Simulation summary

Q: What does HSE06 on r²SCAN geometries give for a Ga atom (bonded to 4 O; 3.62 Å from the defect) at interstitial H (charge -1; as H on metal; nearest metals Ga at 1.5 Å, Zn at 2.7 Å, Ga at 2.8 Å, Ga at 3.0 Å and In at 3.0 Å) in a-InGaZnO₄ at a low density of 5.24 g/cm³ (remark: such values missed their lab check; a learned potential made the glass; usually not the lowest form at this charge)?
A: The nuclear quadrupole coupling constant C_Q of ⁷¹Ga is 20.7 MHz.